Simulation summary

lone Se atom on free-standing monolayer h-BN with a four-atom defect hole consisting of one B site and its three neighbouring sites, at the saddle point for passage through the sheet by HSE06-D3(BJ) on r2SCAN+rVV10 geometries (remark: bonds of the sheet break open) => theoretical Γ-point energy gap Eg in a supercell with 68 sheet atoms 4.12 eV
one S atom on free-standing monolayer 1H-MoS2 with O in place of one S of the upper face, where it lands from above by HSE06-D3(BJ) on r2SCAN+rVV10 geometries => theoretical Γ-point energy gap Eg in a supercell with 81 sheet atoms 2.08 eV
single helium atom on a suspended single-layer 1H-MoSe2 membrane with one selenium atom missing from its upper side, at the saddle point for passage through the sheet by r2SCAN+rVV10 => theoretical Γ-point energy gap Eg in a supercell with 80 sheet atoms 0.55 eV
isolated Cl2 molecule on an unsupported h-BN monolayer containing a 13-atom pore (three rings around one B) with one H on each of the 9 rim atoms, at the bottom of the physisorption potential well by HSE06-D3(BJ) on r2SCAN+rVV10 geometries => theoretical Γ-point energy gap Eg in a supercell with 92 sheet atoms 2.33 eV
one Ne atom on free-standing monolayer 1H-MoS2 with two neighbouring S vacancies in the upper face, at the saddle point for passage through the sheet by r2SCAN+rVV10 (remark: bonds of the sheet break open; new bonds form within the sheet) => theoretical Γ-point energy gap Eg in a supercell with 79 sheet atoms 0.37 eV